Calculations on a neutral Ga-on-Sc antisite (next to 4 Cu, 1 Ga, 3 Ru and 6 Sc) in Sc4RuCu2Ga in R-3m (32-atom cell, from the pure elements) with TM (remark: doubtful: it includes the strain energy of another functional's geometry) yield a defect formation enthalpy ΔHf of 0.4 eV.

With r²SCAN+D4, we obtain for a neutral Al-on-B antisite in Ga2Al3BN6 in R3 (48-atom cell, from the pure elements) a defect formation enthalpy ΔHf of -1.8 eV.

Calculations on Mo_Ag^× in NbMo5PtAg in Pmm2, No. 25 (32-atom supercell, referenced to the pure elements) with SOGGA11 (remark: doubtful: it includes the strain energy of another functional's geometry) yield a defect formation enthalpy ΔHf of -1.5 eV.

With HSE, we obtain for La_Pt^× (site 1 of 3) in La2Pt4SnSi3 in P-4m2, No. 115 (30-atom supercell, referenced to the pure elements) (remark: doubtful: it includes the strain energy of another functional's geometry) a defect formation enthalpy ΔHf of 2.9 eV.

Calculations on a neutral Mo-on-Ta antisite in Ta2NbMoSe8 in P-6m2 (36-atom cell, from the pure elements) with HSE (remark: doubtful: it includes the strain energy of another functional's geometry) yield a defect formation enthalpy ΔHf of 0.7 eV.

Calculations on a neutral La interstitial in La8P3NTe4 in R-3m (32-atom cell, from the pure elements) with TM (remark: doubtful: it includes the strain energy of another functional's geometry) yield a defect formation enthalpy ΔHf of 2.6 eV.

Calculations on V_S^× in Cs2Ni3S4 in Fmmm, No. 69 (36-atom supercell, referenced to the pure elements) with HSE yield a defect formation enthalpy ΔHf of 3.1 eV.

With MS0, we obtain for V_In^× (4-fold site) in In2Ga4N5As in P3, No. 143 (36-atom supercell, referenced to the pure elements) (remark: doubtful: it includes the strain energy of another functional's geometry) a defect formation enthalpy ΔHf of 5.2 eV.

With r²SCAN, we obtain for V_Ag^× (site 3 of 3) in Ba6Ag5Ga in C2/m, No. 12 (24-atom supercell, referenced to the pure elements) a defect formation enthalpy ΔHf of 0.4 eV.

Calculations on P_Ga^× (site 2 of 5) in In3Ga5P7As in Cm, No. 8 (32-atom supercell, referenced to the pure elements) with HSE (remark: doubtful: it includes the strain energy of another functional's geometry) yield a defect formation enthalpy ΔHf of 2.8 eV.

With HSE, we obtain for V_Se^× (next to 3 Cd and 1 Mg) in Mg3Cd4S4Se3 in P1, No. 1 (28-atom supercell, referenced to the pure elements) a defect formation enthalpy ΔHf of 3.2 eV.

Calculations on V_Au^× in Hf4AuGeN2 in P-6m2, No. 187 (32-atom supercell, referenced to the pure elements) with r²SCAN+SOC yield a defect formation enthalpy ΔHf of 2.4 eV.

With HSE, we obtain for V_Au^× (site 1 of 2) in PtAu2Zn in I-4m2, No. 119 (32-atom supercell, referenced to the pure elements) (remark: doubtful: it includes the strain energy of another functional's geometry) a defect formation enthalpy ΔHf of 1.0 eV.

With PET-OMat-S (machine-learned potential), we obtain for a neutral W vacancy (site 1 of 3) in VWN2 in P3m1 (48-atom cell, from the pure elements) a defect formation enthalpy ΔHf of 0.8 eV.

With HSE, we obtain for O_i^× in ordered In0.5Ga0.5F3 in P-31c, No. 163 (48-atom supercell, referenced to the pure elements) (remark: doubtful: it includes the strain energy of another functional's geometry) a defect formation enthalpy ΔHf of 3.0 eV.

With GGA-PBEsol, we obtain for As_Al^× (site 1 of 2) in Ga6Al2P3As5 in Pm, No. 6 (32-atom supercell, referenced to the pure elements) a defect formation enthalpy ΔHf of 2.4 eV.

Calculations on Bi_i^× in CaSn2Bi2 in Cmcm, No. 63 (30-atom supercell, referenced to the pure elements) with GGA-PBEsol yield a defect formation enthalpy ΔHf of 1.2 eV.

Calculations on Ru_Al^× (site 2 of 3) in Ru2CoNi2Al3 in R3m, No. 160 (32-atom supercell, referenced to the pure elements) with HSE (remark: doubtful: it includes the strain energy of another functional's geometry) yield a defect formation enthalpy ΔHf of 2.6 eV.

Calculations on a neutral Sc-on-Nb antisite in ScNbSi in I4/mmm (30-atom cell, from the pure elements) with HSE (remark: doubtful: it includes the strain energy of another functional's geometry) yield a defect formation enthalpy ΔHf of 0.2 eV.

With GGA-PBEsol, we obtain for a neutral H vacancy (site 1 of 2) in RbH4VO2F4 in C2/c (24-atom cell, from the pure elements) a defect formation enthalpy ΔHf of 0.7 eV.

Calculations on Cu_S^× (site 1 of 3) in Ba2UCu2S5 in C2/m, No. 12 (30-atom supercell, referenced to the pure elements) with GGA-PBEsol yield a defect formation enthalpy ΔHf of 4.1 eV.

With GGA-PBEsol, we obtain for V_Mo^× in Nb2MoCN2 in P3m1, No. 156 (24-atom supercell, referenced to the pure elements) a defect formation enthalpy ΔHf of 5.4 eV.

With GGA-PBEsol, we obtain for V_La^× (3-fold site) in ordered La4As2.5P0.5 in I-4, No. 82 (28-atom supercell, referenced to the pure elements) a defect formation enthalpy ΔHf of 2.1 eV.

Calculations on V_Zn^× in Cu2ZnSnO4 in C2/m, No. 12 (32-atom supercell, referenced to the pure elements) with r²SCAN+D3(BJ) yield a defect formation enthalpy ΔHf of 3.8 eV.

Calculations on V_Fe^× in FeAlF6 in P-31c, No. 163 (48-atom supercell, referenced to the pure elements) with HSE (remark: doubtful: it includes the strain energy of another functional's geometry) yield a defect formation enthalpy ΔHf of 14.7 eV.

With r²SCAN+SOC, we obtain for V_La^× (20-fold site) in Mg2La3Al7 in R-3m, No. 166 (48-atom supercell, referenced to the pure elements) (remark: doubtful: it includes the strain energy of another functional's geometry) a defect formation enthalpy ΔHf of 2.2 eV.

Calculations on H_i^× in BaZnIn6 in P4/mmm, No. 123 (32-atom supercell, referenced to the pure elements) with r²SCAN yield a defect formation enthalpy ΔHf of 0.5 eV.

Calculations on Sb_S^× in Sc4Sb2PS in P2/m, No. 10 (32-atom supercell, referenced to the pure elements) with LDA (remark: doubtful: it includes the strain energy of another functional's geometry) yield a defect formation enthalpy ΔHf of 2.1 eV.

With SCAN+rVV10, we obtain for V_Te^× in Rb2PbTe2 in Ibam, No. 72 (30-atom supercell, referenced to the pure elements) (remark: doubtful: it includes the strain energy of another functional's geometry) a defect formation enthalpy ΔHf of 2.2 eV.

With GGA-PBEsol, we obtain for V_O^× (2-fold site) in K2BaMo2O8 in R-3m, No. 166 (26-atom supercell, referenced to the pure elements) a defect formation enthalpy ΔHf of 5.0 eV.

With r²SCAN, we obtain for a neutral Ge vacancy in Rh3Ge2 in P-3m1 (30-atom cell, Ge-rich) (remark: doubtful) a defect formation enthalpy ΔHf of 3.2 eV.

Calculations on V_Co^× in Sc2Co2Si in C2/m, No. 12 (35-atom supercell, referenced to the pure elements) with r²SCAN yield a defect formation enthalpy ΔHf of 1.2 eV.